First-principles data

Formula & Space group & Case & Functional & Remark & Result \\
\hline
ordered Hf$_{0.5}$Ti$_{1.5}$Pd & #99 & - & SevenNet-l3i5 (machine-learned potential) & - & volume 17.0 Å3/atom \\
ZrS2 & Fd-3m & (001) surface, 7.7 Å film & r²SCAN+SOC & doubtful: it includes the strain energy of another functional's geometry & surface energy 0.56 J/m² \\
magnesium silicide (Mg$_2$Si) & #189 & point defect As$_{Si}$ (site 2 of 2), 1 in 18 & DFT (PBEsol) & - & a-axis length 7.004 Å; unit-cell edge length c 4.099 Å; average nearest-neighbor distance at the 9-coordinate dopant site 2.904 Å; relative change in mean atomic volume 0.070 % \\
TaNb2MoCo12 & I4mm & neutral Mo-on-Nb antisite (site 1 of 2), 32-atom cell & r²SCAN+rVV10 & - & density of states within about 0.4 eV of the Fermi energy 0.790 states/eV per atom \\
Ga4 Mn7 Ni1 V4 & #215 & - & DFT (PBEsol) & doubtful & R at 589 nm 62.28 %; real part of the complex refractive index at 589 nm 5.054; imaginary part of the refractive index at 589 nm 4.116; real part of the complex refractive index at 193 nm 1.300; imaginary part of the refractive index at 193 nm 2.005 \\
Yb3Co & Pnma & - & r²SCAN+rVV10 & - & density of states within about 0.4 eV of the Fermi energy 8.879 states/eV per atom \\
Al2 Se5 & #12 & sheet, 2 layers & HSE06+D3 & - & ionization potential 5.96 eV \\
Rh2 Sc1 Zr1 & #225 & (110) surface, 9.1 Å film & HSEsol & doubtful: it includes the strain energy of another functional's geometry & surface energy 1.64 J/m² \\
Hf2As & P-62m & (10-10) surface, 6.2 Å film & r²SCAN+SOC & - & WF 3.79 eV \\
In2 La2 Ni1 Pt3 & #156 & (11-20) surface, 9.1 Å film & DFT (PBEsol) & - & WF 3.59 eV \\
RuN2 & Pnnm & (100) surface, 4.1 Å film & HSEsol+SOC & doubtful: it includes the strain energy of another functional's geometry & surface energy 3.00 J/m² \\
Au4 Bi1 Pd4 & #139 & (110) surface, 12.3 Å film & DFT (PBEsol) & - & surface energy 1.36 J/m² \\